Ga6Y (P4/nbm, no. 125), Y_Ga (q = 0) center (5-fold site), 28-site supercell / DFT (LDA) / density of states within about 0.4 eV of the Fermi level: 0.332 states/eV per atom
ordered VPtS0.5Se3.5 (Pm, no. 6), I_Se center (site 2 of 7), 1/14 substitution / rVV10 / density of states within about 0.4 eV of the Fermi level: 0.423 states/eV per atom / spin polarisation near the Fermi level: 45.73 % / net spin moment of the cell: 4.707 μB / largest spin moment on one atom: 1.256 μB
As2Sc3Te (P6_3/mmc, no. 194) / DFT-PBEsol / density of states within about 0.4 eV of the Fermi level: 0.289 states/eV per atom
AlCu3Ti4 (P4mm, no. 99), V_Cu (q = 0) center (site 3 of 3), 32-site supercell / HSE12s / density of states within about 0.4 eV of the Fermi level: 0.409 states/eV per atom
Hf3Si2 (P4/mbm, no. 127), Pb_Hf center (6-fold site), 1/18 substitution / DFT (r2SCAN) / density of states within about 0.4 eV of the Fermi level: 0.544 states/eV per atom
ordered Zr1.75Ti0.25Co (Imma, no. 74), far configuration / DFT (r2SCAN) / density of states within about 0.4 eV of the Fermi level: 1.060 states/eV per atom / interaction energy of the pair (negative for attraction): 0.046 eV
Ba2MoO6Ti (I4/mmm, no. 139) / DFT (r2SCAN) / density of states within about 0.4 eV of the Fermi level: 0.352 states/eV per atom
Pd5Au2Cu (I4/mmm), neutral Pd-on-Au antisite, 32-atom cell / DFT-PBEsol / density of states within about 0.4 eV of the Fermi level: 1.168 states/eV per atom